gas-phase dissociative ionization e⁻ + SeMe(NHtBu) → SeMe⁺ + NHtBu + 2 e⁻ / r2SCAN-D4//ωB97X-D3(BJ) (remark: not checked against measurements) / thermodynamic energy threshold E_thr at 0 K: 10.92 eV